Calculations on an O atom (bonded to 3 In and 1 Ga; 2.25 Å from the defect) at an O vacancy holding two H (charge +2; as one H on metal and a hydroxyl; the missing O was bonded to 2 Ga and 1 Zn; nearest metals Ga at 2.0 Å, Zn at 2.1 Å, Ga at 2.5 Å, Ga at 3.1 Å and In at 3.4 Å) in InGaZnO4 in the amorphous state with LAK on r2SCAN geometries (remark: such values missed their lab check; a learned potential made the glass) yield a quadrupole coupling C_Q of ¹⁷O of 1.20 MHz.